| Crystal | System | Functional | Remark | Thermochemical threshold energy at 0 K [eV] |
|---|---|---|---|---|
| gas-phase EI fragmentation NiOI + e⁻ → [NiO]⁺ + I + 2e⁻ | - | ωB97M-V//ωB97X-D3(BJ) | not checked against measurements | 11.35 |
| gas-phase EI fragmentation ZrClBr + e⁻ → [ZrBr]⁺ + Cl + 2e⁻ | - | ωB97M-V//ωB97X-D3(BJ) | not checked against measurements | 11.84 |
| gas-phase dissociative ionization e⁻ + isoprene → CH3CCH2 + C2H3⁺ + 2 e⁻ | parent molecule: 2-methyl-1,3-butadiene | CCSD(T)//ωB97X-D3(BJ) | - | 13.43 |
| gas-phase dissociative electron attachment e⁻ + dmae → (CH3)2NCH2CHO + H⁻ | parent molecule: 2-dimethylaminoethoxyl radical | PBE0-D3(BJ)//ωB97X-D3(BJ) | not checked against measurements | 0.36 |
| gas-phase dissociative electron attachment e⁻ + Se(NMe2)(OH) → Se(NMe2)⁻ + OH | - | r2SCAN-D4//ωB97X-D3(BJ) | not checked against measurements | 1.13 |
| gas-phase dissociative ionization e⁻ + Mo(NtBu)2Me → Mo(NtBu)Me⁺ + NtBu + 2 e⁻ | - | r2SCAN-D4//ωB97X-D3(BJ) | not checked against measurements | 11.03 |
| gas-phase dissociative ionization e⁻ + Ti(NMe2)4 → Ti(NMe2)3 + NMe2⁺ + 2 e⁻ | - | ωB97M-V//ωB97X-D3(BJ) | not checked against measurements; a ground state's spin is unsure; the ion is taken intact, though it has a lower isomer | 12.07 |
| gas-phase EI fragmentation NiCl2(C2H4) + e⁻ → [NiCl(C2H4)]⁺ + Cl + 2e⁻ | - | B2GP-PLYP-D3(BJ)//ωB97X-D3(BJ) | not checked against measurements | 11.27 |
| gas-phase dissociative ionization e⁻ + TeH(iPr) → TeH⁺ + iPr + 2 e⁻ | - | B2GP-PLYP-D3(BJ)//ωB97X-D3(BJ) | not checked against measurements | 11.01 |
| fragmentation of gaseous Zr(NCO)4 into Zr(NCO)3 and NCO⁻ upon electron capture | - | r2SCAN-D4//ωB97X-D3(BJ) | not checked against measurements | 1.72 |
| O atom elimination from CH2CHO upon gas-phase electron capture to leave the C2H3⁻ anion | parent molecule: vinoxy radical | CCSD(T)//ωB97X-D3(BJ) | not checked against measurements | 4.70 |
| gas-phase dissociative electron attachment e⁻ + P(OEt)2 → P(OEt) + OEt⁻ | - | PBE0-D3(BJ)//ωB97X-D3(BJ) | not checked against measurements | 1.94 |